Calculated properties

Si2H6 adsorbed on Si-terminated Mo3Si(110) precovered with 5.9 I per nm², lateral cell area: 1.35 nm² / rev-vdW-DF2 (remark: this method missed its lab check on clean surfaces; it may split as it lands) / E_ads (negative if bound) -0.26 eV
clean Cu2O(111) with adsorbed H2O2, undissociated, 0.81 molecules/nm² / HSE06-D3//r2SCAN+rVV10 (remark: at best metastable, as a reacted form is lower in r2SCAN+rVV10) / adsorption energy E_ads (negative = exothermic) -1.18 eV
HfCp(NMe2)3 adsorbed on Si0.5Ge0.5(100), with OH on each dimer's Si and H on its Ge, on alternate sides of the row, coverage 0.82 per nm², intact / RPBE-D3//r2SCAN+rVV10 (remark: not checked against measurements; one random arrangement of the alloy) / adsorption energy E_ads (negative = exothermic) -0.95 eV
HNMe2 adsorbed on bare amorphous HfO2, undissociated, 0.84 molecules/nm² / r2SCAN+rVV10 (remark: not checked against measurements; one small patch, and a learned potential made the glass) / adsorption energy E_ads (negative = exothermic) -2.03 eV
O2 adsorbed on the MeCp-precovered Ir(211) surface (1.6 MeCp/nm²), lateral cell area: 1.82 nm² / optB88-vdW//rev-vdW-DF2 (remark: the same calculation in rev-vdW-DF2 missed its lab check on clean surfaces; an adsorbed state may be short-lived) / E_ads (negative if bound) -2.70 eV
CH3OH adsorbed on the Ru(0001) surface precovered with 2.9 × 10^14 CH2CHCH2/cm², lateral cell area: 1.02 nm² / rev-vdW-DF2 (remark: this method missed its lab check on clean surfaces) / E_ads (negative if bound) -0.56 eV
CoCp2 adsorbed on Ge(100)-(2×1), with one OH and one H on each dimer, and every OH on the same side of the row, undissociated, 0.78 molecules/nm² / rev-vdW-DF2//r2SCAN+rVV10 (remark: not checked against measurements; the gap nearly closes, so it's sensitive to the cell and method) / adsorption energy E_ads (negative = exothermic) -0.70 eV
Ru(EtCp)2 adsorbed on Al-terminated RuAl(100) precovered with 1.9 (EtCp) per nm², 1.61 nm² cell / rev-vdW-DF2 (remark: this method missed its lab check on clean surfaces; the layer has a lower arrangement that the search missed) / E_ads (negative if bound) -0.89 eV / adsorption energy difference from the bare surface (positive if weaker) -0.15 eV